Computed values

According to DFT (r2SCAN), CaBi<sub>2</sub>HfO<sub>6</sub> (space group R3) has a V/N of 15.0 Å³/atom.

According to DFT (LDA), titanium copper boride (Ti2CuB2) (space group Cmmm) (remark: doubtful: it includes the strain energy of another functional's geometry) has a ΔH<sub>f</sub> of -0.70 eV atom⁻¹.

At the DFT (LDA) level, VNi (space group Cmmm) (remark: without LO-TO splitting) shows a highest phonon wavenumber at q = 0 (without LO–TO splitting) of 313 1/cm.

According to PET-MAD-S 1.6 (machine-learned potential), RbSrRhF6 (space group P312) has a V/N of 17.3 Å³/atom.